## Mn2Al5 in P63/mmc, hexagonal, non-spin-polarized
r2SCAN results
volume per atom: 13.9 A^3/atom

## ScMn2Al5 in I4/mmm, tetragonal, non-spin-polarized
r2SCAN results
volume per atom: 14.8 A^3/atom